Simulation summary

P63/mmc C(0001) on P4/nmm PrSF(001) was studied in r2SCAN+rVV10, where its shortest distance across equals 3.56 Å and its interface dipole equals -0.620 eV.